Simulation summary

bare Ru(0001), band of the antisymmetric C-H stretch of CH3 bonded to Si (3 modes per cell) at the reacting site after the step SiMe3* → SiMe2* + Me* (earlier: SiMe3(NMe2) dissociates at its bond to NMe2), 1.0 nm² cell by rev-vdW-DF2 (remark: the product may have lower forms) -> mean bond distance of the stretching bonds 1.103 angstrom
pristine Rh(111) slab, band of the C-H stretch of CH bonded to two C and Rh (the higher in wavenumber of 2 such; 4 modes per cell) at the reacting site after the step RuCp2 → Ru(C5H5)* + C5H5*, slab model with a cell area of 1.0 nm² by rev-vdW-DF2 (remark: the product may have lower forms) -> mean bond distance of the stretching bonds 1.093 angstrom
O/Mo(110) (2×1), 0.5 ML in threefold hollow sites, band of the symmetric C-H stretch of CH3 bonded to N (one mode per cell) at the reacting site after the step SiMe3(NMe2) → SiMe3* + NMe2*, slab model with a cell area of 1.1 nm² by DFT (PBEsol) (remark: the product may have lower forms) -> mean bond distance of the stretching bonds 1.107 angstrom
α-cristobalite SiO2(101) with 4.9 single silanols per nm², band of the Zr-Cl stretch of Cl bonded to Zr (one mode per cell) at the reacting site after the step Hf-O-H* + ZrCl4 → Hf-O-ZrCl3* + HCl (earlier: HfCl4 binds at O-H and loses Cl as HCl, then H2O replaces the grafted group's Cl with OH, releasing HCl (three times)), 1.6 nm² cell by rev-vdW-DF2 (remark: the product may have lower forms) -> mean bond distance of the stretching bonds 2.433 angstrom
clean Ge(100)-p(2×2) with buckled dimers, band of the C-C stretch of CH3 bonded to C (mixed with the rock of CH3 bonded to N; the highest in wavenumber of 3 such; one mode per cell) at the reacting site after the step Hf(NEtMe)4 → Hf(NEtMe)3* + NEtMe*, slab model with a cell area of 1.3 nm² by r²SCAN+rVV10 (remark: the product may have lower forms) -> mean bond distance of the stretching bonds 1.512 angstrom, longitudinal interatomic force constant (Cartesian IFC) of the bond 19.7 eV/Å², relative contribution of the named vibration to the band 41 %
Si(001)-2×1 surface without adsorbates, band of the Ge-H stretch of GeH bonded to three Si (one mode per cell) at the reacting site after the step H2O(g) → OH* + H* (at neighbouring atoms of two dimers in one row (bare Ge and bare Ge)), slab model with a cell area of 2.4 nm² by rev-vdW-DF2 (remark: the product may have lower forms) -> mean bond distance of the stretching bonds 1.547 angstrom
pristine Au(111) slab, band of the antisymmetric C-H stretch of CH3 bonded to Si (6 modes per cell) at the reacting site after the step SiMe3(NMe2) → SiMe3* + NMe2*, slab model with a cell area of 1.2 nm² by rev-vdW-DF2 (remark: the real surface's full reconstruction is left out; the product may have lower forms) -> mean bond distance of the stretching bonds 1.103 angstrom
pristine Cu(110) slab, band of the symmetric Cu-N stretch of N bonded to two C and two Cu (mixed with the motion of the slab's own bonds; one mode per cell) at the reacting site after the step SiMe3(NMe2) → SiMe3* + NMe2*, slab model with a cell area of 1.1 nm² by DFT (PBEsol) (remark: the product may have lower forms) -> mean bond distance of the stretching bonds 1.963 angstrom
hydroxyl-covered (0001) face of alpha-Al$_{2}$O$_{3}$ with 15.3 bridged OH groups/nm², band of the O-H stretch of hydrogen-bonded OH bonded to two Al (the lower in wavenumber of 2 such; one mode per cell) at the reacting site after the step O-SiMe3* + AlMe3 → O-AlMe2* + SiMe4 (earlier: SiMe3(NMe2) binds at O-H and loses NMe2 as HNMe2), slab model with a cell area of 1.4 nm² by r²SCAN+rVV10 (remark: the product may have lower forms) -> mean bond distance of the stretching bonds 0.968 angstrom, longitudinal interatomic force constant (Cartesian IFC) of the bond 44.5 eV/Å², HB length (H...C) 1.91 angstrom
2×2 In$_{0.5}$Ga$_{0.5}$P(001) surface under H coverage, band of the P-H stretch of PH bonded to Ga, In and P (one mode per cell) at the reacting site before the step Zn(CH3)2(g) + H* → ZnCH3* + CH4(g) (at a surface P atom; with one H on each dimer), slab model with a cell area of 1.3 nm² by r²SCAN+rVV10 -> mean bond distance of the stretching bonds 1.414 angstrom, longitudinal interatomic force constant (Cartesian IFC) of the bond 20.3 eV/Å²
β-Si$_{3}$N$_{4}$(0001) covered with OH (6.0 nm⁻²) and NH (6.0 nm⁻²), band of the O-H stretch of hydrogen-bonded OH bonded to Si (4 modes per cell) at the reacting site before the step O-H* + Hf(NMe2)4 → O-Hf(NMe2)3* + HNMe2, slab model with a cell area of 1.5 nm² by r²SCAN+rVV10 -> mean bond distance of the stretching bonds 0.971 angstrom, longitudinal interatomic force constant (Cartesian IFC) of the bond 44.1 eV/Å², HB length (H...N) 2.00 angstrom
bare monoclinic ZrO2(-111), band of the symmetric Si-C stretch of CH3 bonded to Si (one mode per cell) at the reacting site after the step SiMe3(NMe2) → SiMe3* + NMe2*, 1.3 nm² cell by r²SCAN+rVV10 (remark: the product may have lower forms) -> mean bond distance of the stretching bonds 1.867 angstrom, longitudinal interatomic force constant (Cartesian IFC) of the bond 14.8 eV/Å²